Simulation summary

## cuprite Cu$_{2}$O, (V$_{O}$–H$_{i}$) defect complex, charge +1, D2d but nearly Td symmetry
PBEsol at r2SCAN's lattice results
remark: the H fills the vacancy
mean bond length d_H–Cu from the defect H to its 4 nearest Cu atoms (72-atom host supercell, 1×1×1 k-mesh): 1.639 angstrom